DFT (r2SCAN) predicts that Pb3Sn3S4Se2 [P3m1] (+1% uniaxial strain along [0001]) has a mean atomic volume of 26.8 Å³ per atom.
rVV10 predicts that Y₃LuO (yttrium lutetium oxide) [Pm3̄m, No. 221] has a D(E) averaged from about 0.4 eV below to about 0.4 eV above E_F of 1.122 states/eV per atom.